Calculated properties

Crystal, Symmetry, Case, observed, Theory, Remark, Result
ordered PbZr0.5Ti0.5O3, #87, -, -, BLYP, -, computed band gap 2.21 eV
MnRh2In5, P-1, -, -, GGA-PBE, -, lattice constant a 5.584 Å; lattice constant b 7.121 Å; lattice constant c 8.637 Å
Ti4C3N, #221, -, -, GGA-PBEsol, -, bulk modulus 276 GPa
TaNbTiVO8, #8, -, -, r²SCAN, -, net moment 0.22 μB per atom
WZrSi2, #26, lattice parameters set to WTiSi2 values, -, LAK, -, density of states within about 0.2 eV of the Fermi level 0.536 states/eV per atom
Ga5Sc3N8, P3m1, -, -, PET-OMat-S (machine-learned potential), -, volume 12.9 Å³ per atom
WAs, #186, -, -, SCAN, doubtful, mean Fermi velocity 3.556 10⁵ m/s
hcp Cd, P63/mmc, -, "a = 2.98, c = 5.62 Å (hcp, 298 K), density 8.7 g/cm³ (hcp)", GGA-PBEsol, -, lattice constant a 2.926 Å; lattice constant c 5.628 Å; density 8.945 g/cm³; mean distance to the nearest neighbour 2.926 Å; shortest distance from Cd to its first shell of neighbours 2.926 Å; longest distance from Cd to its first shell of neighbours 3.282 Å
ordered Ta0.5Nb0.5N, #44, -, -, GGA-PBEsol, -, density of states within about 0.2 eV of the Fermi level 0.066 states/eV per atom
Sc4V3As3, #186, -, -, GGA-PBE, -, net moment 0.00 μB per atom
TaNbMo2, P2/m, -, -, GGA-PBEsol, -, lattice constant a 2.802 Å; lattice constant b 4.456 Å; lattice constant c 5.304 Å; density 11.84 g/cm³; mean distance to the nearest neighbour 2.741 Å; β of the conventional cell 99.52 °
ScHf5, #189, 1 GPa, -, r²SCAN, -, density of states within about 0.2 eV of the Fermi level 0.610 states/eV per atom